Calculated properties

| formula | symmetry | theory | energy of mixing from Ge2SiN4 and Ge2SnN4 in the P21/m structure [meV/atom] |
|---|---|---|---|
| Ge4 N8 Si1 Sn1 | Pm, monoclinic | DFT-PBE | 46.99 |